Q: What does r2SCAN give for CaSn(BO3)2 (R-3)?
A: The electron polaron hopping barrier is 0.42 eV.

Q: What does r2SCAN give for potassium ditellurite (P21/c, monoclinic)?
A: The electron polaron hopping barrier is 0.37 eV.